At the r²SCAN level, Ir3In7 (space group Im-3m) shows a density of states at the Fermi level of 0.40 per eV per atom.

According to r²SCAN, the Li-Ni-Ga compound LiNiGa (space group P6_3/mmc) has a density of states at the Fermi level of 0.49 per eV per atom.

According to r²SCAN, the Mg-Zn-In compound Mg2ZnIn (space group Pmmm) has a density of states at the Fermi level of 0.34 per eV per atom.

According to r²SCAN, the Gd-Cu-Pb compound GdCuPb (space group P6_3mc) has a density of states at the Fermi level of 0.11 per eV per atom.